DFT results

According to r2SCAN+rVV10, (110) slab of non-polar orthorhombic Hf0.5Zr0.5O2 (space group 60, Pbcn) (at a water chemical potential of -1.5 eV relative to the isolated molecule at 0 K, lowest termination found) (remark: this method missed its lab check) has a surface free energy of 1.31 J/m².